Computed values

[r2SCAN meta-GGA] Ac(CN2)Cl [P21/m], (001) surface: ionization potential = 5.59 eV
[r2SCAN+rVV10] Ti5Se8 [C2/m] (remark: the magnetic order is undecided): magnetic moment = 0.00 μB/atom